DFT results

1. CoCu6Ni3Pt2 [No. 8]: EAM (force field) volume per atom 11.6 Å³ per atom